| Formula | Space group | System | Functional | Calculated band gap [eV] |
|---|---|---|---|---|
| TaZn | P4/nmm | - | HSE06 | 0.00 |
| MnRbSe2(100) slab | I-4m2 | 5.9 Å thick layer | PBEsol+SOC | 0.00 |
| CGa2V6 | - | (101) surface slab, slab thickness of about 9 Å, surface indexed in the ordered cell | PBEsol | 0.00 |
| BaPdGeSi2 | I4mm | - | r2SCAN | 0.00 |
| AlPd3(101) slab | I4/mcm | 4.4 Å thick layer | r2SCAN | 0.00 |
| Al3CuRu2(100) slab | Pmma | 10.4 Å thick layer | HSE06 | 0.00 |
| Ir3Ti4 | P63/m | - | HSE06 | 0.00 |
| Al6BC2In3 | C2/m | - | HSE06 | 0.00 |